At the the RPA on parting layers (on PBEsol's orbitals, with r²SCAN+rVV10's spacing and relaxation) level, tetragonal LaBiOS2 shows an exfoliation energy in the random phase approximation of 33.8 meV/Å². At the the RPA on parting layers (on PBEsol's orbitals, with r²SCAN+rVV10's spacing and relaxation) level, ZrSn2F8 [P-1] shows an exfoliation energy in the random phase approximation of 9.4 meV/Å². At the the RPA on parting layers (on PBEsol's orbitals, with r²SCAN+rVV10's spacing and relaxation) level, Ac2SnI2 [R-3m] shows an exfoliation energy in the random phase approximation of 8.3 meV/Å². At the the RPA on parting layers (on PBEsol's orbitals, with r²SCAN+rVV10's spacing and relaxation) level, LiSbBr4 [P2/m] shows an exfoliation energy in the random phase approximation of 10.2 meV/Å².